At the transition-state theory on r2SCAN+rVV10 level, S/Cu(111) (single adatom) (remark: this method missed its lab check on barriers; only a scale, as the barrier is under 3 kT) shows a hopping rate per path in the easiest direction at 400 °C of 2.9e+11 s⁻¹.
At the transition-state theory on r2SCAN+rVV10 with PBEsol's prefactor level, a single Cu adatom on Ru(0001) with Co in a quarter of its top layer (remark: not checked against measurements; the added element's arrangement is assumed; only a scale, as the barrier is under 3 kT) shows a hopping rate per path in the easiest direction at 250 °C of 1.2e+11 s⁻¹ and a hopping rate per path in the easiest direction at 400 °C of 2.2e+11 s⁻¹.
According to transition-state theory on rev-vdW-DF2 with r2SCAN+rVV10's prefactor, a lone Ru ad-atom directly on TaC(100), with no layer in between (remark: the same calculation in r2SCAN+rVV10 missed its lab check on barriers) has a hopping rate per path in the easiest direction at 25 °C of 2.7e+08 s⁻¹, a hopping rate per path in the easiest direction at 100 °C of 1.2e+09 s⁻¹, a hopping rate per path in the easiest direction at 250 °C of 6.6e+09 s⁻¹ and a hopping rate per path in the easiest direction at 400 °C of 1.7e+10 s⁻¹.
At the transition-state theory on PBEsol level, an isolated Mo adatom on Mo(110) with 0.25 ML of Co substituted into the surface layer (remark: not checked against measurements; the added element's arrangement is assumed) shows a hopping rate per path in the easiest direction at 25 °C of 1.3e-08 s⁻¹, a hopping rate per path in the easiest direction at 100 °C of 0.00016 s⁻¹, a hopping rate per path in the easiest direction at 250 °C of 7.3 s⁻¹ and a hopping rate per path in the easiest direction at 400 °C of 2800 s⁻¹.
At the transition-state theory on r2SCAN+rVV10 with PBEsol's prefactor level, a single H adatom on Ti(0001) (remark: this method missed its lab check on barriers) shows a hopping rate per path in the easiest direction at 25 °C of 4.5e+08 s⁻¹, a hopping rate per path in the easiest direction at 100 °C of 3.7e+09 s⁻¹, a hopping rate per path in the easiest direction at 250 °C of 4.3e+10 s⁻¹ and a hopping rate per path in the easiest direction at 400 °C of 1.7e+11 s⁻¹.
According to transition-state theory on RPBE with r2SCAN+rVV10's prefactor, a single Cu adatom on 1 ML pseudomorphic Cu/Ir(111) (remark: not checked against measurements; the added element's arrangement is assumed; only a scale, as the barrier is under 3 kT) has a hopping rate per path in the easiest direction at 100 °C of 1.4e+11 s⁻¹, a hopping rate per path in the easiest direction at 250 °C of 3.1e+11 s⁻¹ and a hopping rate per path in the easiest direction at 400 °C of 4.8e+11 s⁻¹.
According to transition-state theory on r2SCAN+rVV10 with PBEsol's prefactor, an individual molybdenum adatom on a two-monolayer pseudomorphic copper film on Rh(111) (remark: not checked against measurements; the adatom is metastable, as it's lower once it enters or rearranges the surface; the program warned about an electronic state; functionals disagree on its spin; the slab's magnetism may be an artefact; the added element's arrangement is assumed; only a scale, as the barrier is under 3 kT) has a hopping rate per path in the easiest direction at 25 °C of 4.9e+12 s⁻¹, a hopping rate per path in the easiest direction at 100 °C of 5.2e+12 s⁻¹, a hopping rate per path in the easiest direction at 250 °C of 5.7e+12 s⁻¹ and a hopping rate per path in the easiest direction at 400 °C of 6e+12 s⁻¹.
At the transition-state theory on r2SCAN+rVV10 with rev-vdW-DF2's prefactor level, a single Cl adatom on bare cubic TaN(100), distorted (remark: this method missed its lab check on barriers; the program warned about an electronic state; the slab's magnetism may be an artefact; a soft, vacancy-free slab, unlike the real crystal) shows a hopping rate per path in the easiest direction at 25 °C of 1.7e+06 s⁻¹, a hopping rate per path in the easiest direction at 100 °C of 2.9e+07 s⁻¹, a hopping rate per path in the easiest direction at 250 °C of 7.4e+08 s⁻¹ and a hopping rate per path in the easiest direction at 400 °C of 4.5e+09 s⁻¹.
According to transition-state theory on r2SCAN+rVV10, Co/Au(111) (single adatom) (remark: this method missed its lab check on barriers) has a hopping rate per path in the easiest direction at 25 °C of 5.7e+10 s⁻¹ and a hopping rate per path in the easiest direction at 100 °C of 1.3e+11 s⁻¹.
According to transition-state theory on PBEsol with r2SCAN+rVV10's prefactor, a single adatom of Mo on Ta(110) with one quarter of its top-layer sites taken by Au (remark: not checked against measurements; the added element's arrangement is assumed) has a hopping rate per path in the easiest direction at 25 °C of 1.2e-09 s⁻¹, a hopping rate per path in the easiest direction at 100 °C of 2.9e-05 s⁻¹, a hopping rate per path in the easiest direction at 250 °C of 2.7 s⁻¹ and a hopping rate per path in the easiest direction at 400 °C of 1500 s⁻¹.
According to transition-state theory on rev-vdW-DF2, a single iron adatom on bare TiN(111) ending in Ti (remark: the same calculation in r2SCAN+rVV10 missed its lab check on barriers; the program warned about an electronic state; functionals disagree on its spin; only a scale, as the barrier is under 3 kT) has a hopping rate per path in the easiest direction at 400 °C of 1.6e+11 s⁻¹.
According to transition-state theory on PBEsol with r2SCAN+rVV10's prefactor, a single Ag adatom on monolayer WSe2 (remark: the same calculation in r2SCAN+rVV10 missed its lab check on barriers; only a scale, as the barrier is under 3 kT) has a hopping rate per path in the easiest direction at 25 °C of 4.6e+10 s⁻¹, a hopping rate per path in the easiest direction at 100 °C of 8.2e+10 s⁻¹, a hopping rate per path in the easiest direction at 250 °C of 1.6e+11 s⁻¹ and a hopping rate per path in the easiest direction at 400 °C of 2.4e+11 s⁻¹.
According to transition-state theory on rev-vdW-DF2, an adsorbed Ti monomer on clean W2N(001) in the tetragonal β-Mo2N-type phase (remark: the same calculation in r2SCAN+rVV10 missed its lab check on barriers; the adatom is metastable, as it's lower once it enters or rearranges the surface; the surface is metastable, as it has a lower form) has a hopping rate per path in the easiest direction at 25 °C of 0.076 s⁻¹, a hopping rate per path in the easiest direction at 100 °C of 39 s⁻¹, a hopping rate per path in the easiest direction at 250 °C of 48000 s⁻¹ and a hopping rate per path in the easiest direction at 400 °C of 2.5e+06 s⁻¹.
At the transition-state theory on PBEsol with r2SCAN+rVV10's prefactor level, a single Ru adatom on two layers of pseudomorphic Ag on W(110) (remark: not checked against measurements; the adatom is partly embedded, or the surface buckles under it; probably depends on the cell's size; the added element's arrangement is assumed) shows a hopping rate per path in the easiest direction at 25 °C of 13000 s⁻¹, a hopping rate per path in the easiest direction at 100 °C of 630000 s⁻¹, a hopping rate per path in the easiest direction at 250 °C of 5.1e+07 s⁻¹ and a hopping rate per path in the easiest direction at 400 °C of 5.8e+08 s⁻¹.
At the transition-state theory on r2SCAN+rVV10 with RPBE's prefactor level, a single Mg adatom on Co(0001) (remark: this method missed its lab check on barriers; only a scale, as the barrier is under 3 kT) shows a hopping rate per path in the easiest direction at 25 °C of 2e+11 s⁻¹, a hopping rate per path in the easiest direction at 100 °C of 3.2e+11 s⁻¹, a hopping rate per path in the easiest direction at 250 °C of 5.2e+11 s⁻¹ and a hopping rate per path in the easiest direction at 400 °C of 6.9e+11 s⁻¹.
According to transition-state theory on r2SCAN+rVV10, Mo/Ag(100) (single adatom) (remark: this method missed its lab check on barriers) has a hopping rate per path in the easiest direction at 25 °C of 62000 s⁻¹, a hopping rate per path in the easiest direction at 100 °C of 2.1e+06 s⁻¹, a hopping rate per path in the easiest direction at 250 °C of 1.2e+08 s⁻¹ and a hopping rate per path in the easiest direction at 400 °C of 1.1e+09 s⁻¹.
At the transition-state theory on RPBE with r2SCAN+rVV10's prefactor level, Cu/Al(110) (single adatom) (remark: the same calculation in r2SCAN+rVV10 missed its lab check on barriers; the adatom is metastable, as it's lower once it enters or rearranges the surface) shows a hopping rate per path in the easiest direction at 25 °C of 25000 s⁻¹, a hopping rate per path in the easiest direction at 100 °C of 1.1e+06 s⁻¹, a hopping rate per path in the easiest direction at 250 °C of 8.2e+07 s⁻¹ and a hopping rate per path in the easiest direction at 400 °C of 8.9e+08 s⁻¹.
According to transition-state theory on HSE06//r2SCAN+rVV10 with r2SCAN+rVV10's prefactor, a single Au adatom on bare GaN(10-10) (remark: the same calculation in r2SCAN+rVV10 missed its lab check on barriers) has a hopping rate per path in the easiest direction at 25 °C of 390000 s⁻¹, a hopping rate per path in the easiest direction at 100 °C of 1.1e+07 s⁻¹, a hopping rate per path in the easiest direction at 250 °C of 4.5e+08 s⁻¹ and a hopping rate per path in the easiest direction at 400 °C of 3.6e+09 s⁻¹.
According to transition-state theory on rev-vdW-DF2 with r2SCAN+rVV10's prefactor, a single Rh adatom on bare MgO(100) (remark: the same calculation in r2SCAN+rVV10 missed its lab check on barriers) has a hopping rate per path in the easiest direction at 25 °C of 3.7e+09 s⁻¹, a hopping rate per path in the easiest direction at 100 °C of 1.1e+10 s⁻¹ and a hopping rate per path in the easiest direction at 250 °C of 3.7e+10 s⁻¹.